Pb2Si3 [#166] by DFT (PBEsol) → bulk elastic modulus 52 GPa